Simulation summary

Task: estimate the HSE result for paramontroseite VO2.
Answer: ΔEf -2.54 eV atom⁻¹
Measurements on VO2 (P21/c) find a formation enthalpy of -714.1 kJ/mol (298 K).

Q: What does r²SCAN+rVV10 give for Cd4TeSe2S (I-42m, tetragonal)?
A: The ΔEf is -0.68 eV atom⁻¹.